First-principles data

Crystal	Symmetry	Method	Atomic volume [A^3/atom]
Zn4SeS3	P-43m	PBE	20.9